First-principles data

Within r2SCAN with spin-orbit coupling, ΔSCF, rhombohedral Mg₅SeS₄ (R3̄m) (ion: Sb3+) is found to have a Sb³⁺ Stokes shift of 0.67 eV.